Calculated properties

Q: What does RPBE on rescaled r2SCAN geometries give for cleavage through a sheet of Ag on Rh sites in the (111) plane of Rh (space group Fm-3m) (4.0 Ag per nm² or 1 per 4 primitive cells of the plane, neutral cell, cut between atomic planes 2.19 Å apart) (remark: not checked against measurements; may be of another magnetic state)?
A: The Griffith work of fracture after relaxation (both fracture surfaces together) is 3.03 J m⁻².